PET-OMat-S (machine-learned potential) gives Fe4InGa (P-3m1) (1 + 1 superlattice) a bulk modulus B0 of 127 GPa.
LDA gives orthorhombic Mg2TiVIr2Zn2 (Pmn2_1, No. 31) (2 + 2 superlattice) a bulk modulus B0 of 167 GPa.
PET-OMat-S (machine-learned potential) predicts that tetragonal VCuIn intermetallic (P4/nmm, No. 129) has a bulk modulus B0 of 114 GPa.
HSE06+D3(BJ) gives PdTeSe (P3m1) (1 + 1 superlattice) a bulk modulus B0 of 89 GPa.